Calculated properties

compound	case	theory	shortest bond length between an H atom of the adsorbate and an Ti atom of the surface [Å]	largest change in d(Ge–H) from the free to the adsorbed molecule [Å]
GeH4 adsorbate on a clean TiO2(101) substrate (anatase phase)	molecular adsorption, coverage 0.86 nm⁻²	r2SCAN+rVV10	2.30	0.017